iridium monosilicide (IrSi) in Pnma, Pd dissolved, chemical-potential range limited by precipitation of the pure elements or by vacancies forming spontaneously, without other compounds as competing phases
functional: PBEsol on r2SCAN geometries
remark: the same calculation in r2SCAN missed its lab check; this route is in doubt
Q (V_Ir mechanism, equilibrium, Ir-rich, from the most stable site): 4.85 eV
activation energy for Si-vacancy-mediated diffusion at equilibrium under Ir-rich conditions, referenced to the most stable site: 4.32 eV
activation energy for Ir-vacancy-mediated diffusion at equilibrium under Si-rich conditions, referenced to the most stable site: 3.40 eV
Q (V_Si mechanism, equilibrium, Si-rich, from the most stable site): 8.68 eV